Simulation summary

rev-vdW-DF2 predicts that AlCl3(ads) → AlCl2(ads) + Cl(ads) on RuAl(110) with mixed Al/Ru termination (remark: this method puts whole depositions too far uphill) has a ΔrE for separately adsorbed species of 0.00 eV.